Calculations on trigonal SrMg2As2 (P-3m1) with r²SCAN yield a shear modulus of 40 GPa and a Young's modulus of 95 GPa. With r²SCAN, we obtain for tetragonal CaPd2P2 (I4/mmm) a shear modulus of 51 GPa and a Young's modulus of 135 GPa. Calculations on γ-CuBr with r²SCAN yield a shear modulus of 12 GPa and a Young's modulus of 32 GPa. With r2SCAN+rVV10, we obtain for dehydroxylated pyrophyllite (Al2Si4O11) (P-1) a shear modulus of 38 GPa and a Young's modulus of 93 GPa.